First-principles data

Crystal & System & Method & Remark & Result \\
\hline
a-Al2O3 & reaction Al-O + H2S → Al-SH + H-O of one molecule with one Al-O bond, at one 1.77 Å bond picked for a low transition state, with the attacked Al bonded to 4 O, and the leaving O to 3 Al at angles of 91° and 138° to the bond & r2SCAN+rVV10 & barely checked against measurements; a learned potential made the glass; other bonds change too; probably about 0.2 eV too low, to judge by coupled cluster on molecules; the search is unsure in glasses with a metal; the attacked bond doesn't fully break & TS energy (relative to the isolated molecule and bare glass) 0.83 eV; energy barrier relative to the most stable pre-reaction complex at the bond 0.36 eV \\
bare Ru(0001) & reaction [C2H3O2]* + Ru(C6H6)(chd) → [C2H3O2]Ru(C6H6)* + chd (Ru(C6H6)(chd) = (benzene)(1,3-cyclohexadiene)ruthenium) at a full inhibitor layer of acetic acid (bound by AcOH → C2H3O2* + ½ H2; 7.6 per nm²), less one molecule per cell,, 1.57 nm² cell & rev-vdW-DF2//r2SCAN+rVV10 & not checked against measurements; from a constrained structure, not a true saddle & apparent activation energy relative to the separated reactants 2.55 eV; activation energy from the adsorbed state 3.00 eV \\
bare (110) face of tungsten & reaction MoCl5 → MoCl4* + Cl* at a full inhibitor layer of butanethiol (bound by BuSH → C4H9* + S* + ½ H2; 2.7 per nm²), less one molecule per cell,, 1.48 nm² cell & optB88-vdW//r2SCAN+rVV10 & not checked against measurements; an unconfirmed saddle & apparent activation energy relative to the separated reactants -4.60 eV; activation energy from the adsorbed state 0.54 eV; ETS(inhibited) − ETS(uninhibited), each at its best site 1.39 eV \\
amorphous SiO2 with 4.1 OH per nm² & reaction O-H* + AlMe2(OiPr) → O-AlMe2* + iPrOH (AlMe2(OiPr) = isopropoxodimethylaluminium) at a full inhibitor layer of (dimethylamino)trimethylsilane (bound by SiMe3(NMe2) + H* → SiC3H9* + C2H7N; 2.8 per nm²), less one molecule per cell,, 1.45 nm² cell & rev-vdW-DF2//r2SCAN+rVV10 & not checked against measurements; from a constrained structure, not a true saddle; one patch of a glass that a learned potential made; the slab has a lower form; the true top may be higher & apparent activation energy relative to the separated reactants -0.53 eV; activation energy from the adsorbed state 0.38 eV \\
bare (111) face of copper & reaction [C4H9S]* + Ta(NMe2)5 → NMe2* + [C4H9S]Ta(NMe2)4 (Ta(NMe2)5 = pentakis(dimethylamido)tantalum) at a full inhibitor layer of butanethiol (bound by BuSH → C4H9S* + ½ H2; 6.1 per nm²), less one molecule per cell,, 1.48 nm² cell & r2SCAN+rVV10 & not checked against measurements; a surface atom is drawn up, over an unknown barrier; an inhibitor lifts off the surface, over an unknown barrier; includes a rearrangement of the surface; the top may be a constrained point on the way into the layer & apparent activation energy relative to the separated reactants 2.55 eV \\
amorphous Si3N4 surface with 4.3 NH2 nm⁻² and 4.3 NH nm⁻² & reaction N-H* + Ru(tmm)(CO)3 → N-Ru(CO)3(tmm·H)* (Ru(tmm)(CO)3 = tricarbonyl(trimethylenemethane)ruthenium) at a full inhibitor layer of benzoic acid (bound by PhCOOH + NH2* → C7H5O2* + NH3; 4.3 per nm²), 1.16 nm² cell & ωB97M-V//r2SCAN+rVV10 & not checked against measurements; from a constrained structure, not a true saddle; its edge-sharing tetrahedra may be unusually reactive; one patch of a glass that a learned potential made; the slab has a lower form & apparent activation energy relative to the separated reactants 4.35 eV; activation energy from the adsorbed state 4.92 eV; ETS(inhibited) − ETS(uninhibited), each at its best site 3.80 eV \\
Cu2O(100) with bridging OH at an areal density of 5.6/nm², standing in for copper's native oxide & reaction O-[C3H9Si]* + MoCl5 → O-MoCl4* + [C3H9Si]Cl at a full inhibitor layer of (dimethylamino)trimethylsilane (bound by SiMe3(NMe2) + H* → SiC3H9* + C2H7N; 2.8 per nm²), 1.43 nm² cell & optB88-vdW//r2SCAN+rVV10 & not checked against measurements; an unconfirmed saddle & apparent activation energy relative to the separated reactants 2.10 eV \\
pristine TiN(100) & reaction Ru(EtCp)2 → C14H17Ru* + H* (by C-H scission, on the surface's metal atoms; Ru(EtCp)2 = bis(ethylcyclopentadienyl)ruthenium) at a full inhibitor layer of 1,3-dimethylimidazol-2-ylidene (bound by IMe → C5H7N2* + ½ H2; 3.4 per nm²), less one molecule per cell,, 1.78 nm² cell & optB88-vdW//r2SCAN+rVV10 & not checked against measurements; a higher saddle may lie on the way; an unconfirmed saddle & apparent activation energy relative to the separated reactants 0.87 eV; activation energy from the adsorbed state 2.03 eV; ETS(inhibited) − ETS(uninhibited), each at its best site 0.66 eV \\
amorphous HfO2 with 6.7 OH/nm² & reaction O-[C6H11]* + HfCp(NMe2)3 → O-Hf(C5H5)(NMe2)2* + [C6H11]NMe2 (HfCp(NMe2)3 = (cyclopentadienyl)tris(dimethylamido)hafnium) at a full inhibitor layer of 3-hexyne (bound by hexyne + H* → C6H11*; 2.5 per nm²), less one molecule per cell,, 1.19 nm² cell & ωB97M-V//r2SCAN+rVV10 & not checked against measurements; an unconfirmed saddle; one patch of a glass that a learned potential made & apparent activation energy relative to the separated reactants 0.26 eV; activation energy from the adsorbed state 1.49 eV \\
bare (110) face of molybdenum & reaction Mo(PhEt)2 → Mo(PhEt)* + PhEt* (Mo(PhEt)2 = bis(ethylbenzene)molybdenum), 1.12 nm² cell & RPBE//r2SCAN+rVV10 & r2SCAN+rVV10 missed its lab check on barriers; a higher saddle may lie on the way; a structure isn't fully relaxed; crowded by its periodic images; the saddle may be that of another motion & apparent activation energy relative to the separated reactants 0.07 eV \\
a-ZrO2 & reaction Zr-O + NH3 → Zr-NH2 + H-O of one molecule with one Zr-O bond, at one 2.18 Å bond picked for a low product, with the attacked Zr bonded to 6 O, and the leaving O to 4 Zr at angles of 100°, 103° and 106° to the bond & r2SCAN on r2SCAN+rVV10 geometries & barely checked against measurements; a learned potential made the glass; other bonds change too; probably about 0.2 eV too low, to judge by coupled cluster on molecules; the search is unsure in glasses with a metal; the attacked bond doesn't fully break & TS energy (relative to the isolated molecule and bare glass) 1.98 eV; energy barrier relative to the most stable pre-reaction complex at the bond 1.75 eV \\